Task: estimate the WC result for Sn3STe2 in P-3m1, No. 164.
Answer: G_VRH 30.99 GPa, Hill-averaged Young's modulus 77.70 GPa, elastic stiffness coefficient c11 93.19 GPa, elastic stiffness coefficient c12 26.94 GPa, elastic stiffness coefficient c13 40.29 GPa and elastic stiffness coefficient c33 72.16 GPa